Simulation summary

| Crystal | Case | Functional | Remark | Result |
|---|---|---|---|---|
| gaseous FeO(OH)2 | name: dihydroxooxoiron | PBE0-D3(BJ)//ωB97X-D3(BJ) | not checked against measurements; a ground state's spin is unsure | AIE 10.04 eV |
| low-density non-crystalline InGaZnO₄ (mass density 5.53 g/cm³) | In atom (bonded to 4 O; 3.78 Å from the defect) at interstitial H (charge -1; as a hydroxyl; nearest metals Zn at 2.5 Å, Zn at 2.5 Å, Zn at 2.7 Å, Zn at 3.2 Å and Zn at 3.6 Å) | HSE06 on r2SCAN geometries | such values missed their lab check, which had only other elements; a learned potential made the glass; it may ionize in a larger cell; metals trap two of the electrons, and in HSE06 such forms are almost never as stable as charge +1; includes a lasting rearrangement of the glass | quadrupole coupling constant C_Q of ¹¹⁵In -214 MHz |